Calculated properties

formula & case & method & remark & result \\
\hline
amorphous SiO2 with one OH group to six Si (modelled as Si36O75H6) & reaction Si-O + NH3 → Si-NH2 + H-O of one molecule with one Si-O bond, at one 1.63 Å bond picked for a low transition state, with the attacked Si bonded to 4 O, and the leaving O to 2 Si at an angle of 138° to the bond, with the molecule beside it, before it reacts & r²SCAN+rVV10 & the glass is a bond-switching model & distance from the attacked Si to the leaving O 1.73 Å; distance from the attacked Si to the molecule's N 1.94 Å; distance from the molecule's N to the transferred H 1.02 Å; distance from the leaving O to the transferred H 2.36 Å \\
amorphous SiOₓ with x = 1.75 (modelled as Si40O70) & reaction Si-O + H2O → Si-OH + H-O of one molecule with one Si-O bond, at one 1.62 Å bond picked as typical, with the attacked Si bonded to 4 O, and the leaving O to 2 Si at an angle of 125° to the bond, in the product & r²SCAN+rVV10 & the glass is a bond-switching model & distance from the attacked Si to the leaving O 3.13 Å; distance from the attacked Si to the molecule's O 1.61 Å; distance from the molecule's O to the transferred H 2.81 Å; distance from the leaving O to the transferred H 0.97 Å \\
OSG (SiCOH) with one methyl group per Si atom (modeled as Si22C22O33H66) & reaction Si-O + HBr → Si-Br + H-O of one molecule with one Si-O bond, selected typical bond: 1.63 Å, target Si coordination: 3 O and 1 C, leaving O coordination: 2 Si, bond angle at that O: 130°, reported for the reaction's final state & r²SCAN+rVV10 & the glass is a bond-switching model & distance from the attacked Si to the leaving O 3.16 Å; distance from the attacked Si to the molecule's Br 2.25 Å; distance from the molecule's Br to the transferred H 2.54 Å; distance from the leaving O to the transferred H 0.97 Å \\
SiO2 (amorphous) & reaction Si-O + HBr → Si-Br + H-O of one molecule with one Si-O bond, at one 1.62 Å bond picked for a low product, with the attacked Si bonded to 4 O, and the leaving O to 2 Si at an angle of 143° to the bond, in the product & r²SCAN+rVV10 & a learned potential made the glass & distance from the attacked Si to the leaving O 3.68 Å; distance from the attacked Si to the molecule's Br 2.19 Å; distance from the molecule's Br to the transferred H 3.33 Å; distance from the leaving O to the transferred H 0.97 Å \\